First-principles data

With transition-state theory on rev-vdW-DF2//r2SCAN+rVV10 (no better than guessing on published processes), we obtain for the initial uptake of bis(ethylcyclopentadienyl)ruthenium after the inhibitor methanethiol (100 Pa; a layer with a one-molecule gap in each cell wherever it stays) on bare TiN(100) compared with a-Si3N4 terminated by 4.3 NH2 and 4.3 NH groups per nm² (precursor pressure of 10 Pa) (remark: this method missed its lab check on sticking probabilities; first steps on ideal surfaces, not a film's selectivity; one patch of a glass that a learned potential made; the slab has a lower form; this approach missed its lab check on selectivity; uptake on Si3N4 is rough; uptake on TiN(100) is rough) an orders of magnitude in uptake-rate ratio, TiN(100) over Si3N4, at 150 °C of -4.9, an orders of magnitude in uptake-rate ratio, TiN(100) over Si3N4, at 250 °C of -3.9 and an orders of magnitude in uptake-rate ratio, TiN(100) over Si3N4, at 350 °C of -3.2.